Calculated properties

Calculations on trigonal SnTe4Zr (P3m1) with revTPSS yield a density of states within about 0.2 eV of the Fermi energy of 0.399 states/eV per atom.

With PBEsol, we obtain for tetragonal CuInSe2 (I4_1/amd) a density of states within about 0.2 eV of the Fermi energy of 0.497 states/eV per atom and a relative total energy (I-42d phase taken as zero) of 159.1 meV/atom.

Calculations on monoclinic Se (C2/m) (at 1 GPa) with PBE (remark: doubtful) yield a density of states within about 0.2 eV of the Fermi energy of 0.184 states/eV per atom.

Calculations on tetragonal CoIrRu (I4mm) with PBEsol yield a density of states within about 0.2 eV of the Fermi energy of 1.264 states/eV per atom, a mean Fermi speed of 3.949 10⁵ m/s, a degree of spin polarisation around E_F of 1.71 %, a max. atomic spin moment m_s of 0.845 μB, a direction-averaged Drude plasma frequency of 7.301 eV and an ω_p (basal plane) of 7.753 eV.

Calculations on trigonal Al2CCaGe (P3m1) with TPSS yield a density of states within about 0.2 eV of the Fermi energy of 0.200 states/eV per atom.

With RPBE, we obtain for tetragonal AlCuIrRu (P4mm) a density of states within about 0.2 eV of the Fermi energy of 0.926 states/eV per atom and a mean Fermi speed of 2.538 10⁵ m/s.

With PBE+D4, we obtain for orthorhombic P (Cmce) (+1.6% biaxial strain in the (010) plane) a density of states within about 0.2 eV of the Fermi energy of 0.037 states/eV per atom, a ΔE vs. the undeformed cell of 4.805 meV/atom and a ⟨σ_∥⟩ (tension positive) of 2.525 GPa.

With PBE, we obtain for orthorhombic MoTi (Cmmm) a density of states within about 0.2 eV of the Fermi energy of 1.223 states/eV per atom and a mean Fermi speed of 4.378 10⁵ m/s.

Calculations on orthorhombic CoFeNi (Imm2) with PBE yield a density of states within about 0.2 eV of the Fermi energy of 1.072 states/eV per atom, a mean Fermi speed of 2.534 10⁵ m/s, a degree of spin polarisation around E_F of -71.54 % and a max. atomic spin moment m_s of 2.535 μB.

Calculations on Sr2AgO4 (I4/mmm) with PBE (remark: doubtful) yield a density of states within about 0.2 eV of the Fermi energy of 0.167 states/eV per atom.

Calculations on orthorhombic ordered Cu3Sn0.5Ge0.5 (Pmm2) with optB88-vdW yield a density of states within about 0.2 eV of the Fermi energy of 0.281 states/eV per atom.

Calculations on FeCo2Ni3 (P2/m) (+1.5% biaxial strain in the (001) plane, other dimensions held) with LDA yield a density of states within about 0.2 eV of the Fermi energy of 1.099 states/eV per atom, a degree of spin polarisation around E_F of -63.52 %, a max. atomic spin moment m_s of 2.455 μB, a ΔE vs. the undeformed cell of 8.123 meV/atom and a ⟨σ_∥⟩ (tension positive) of 8.442 GPa.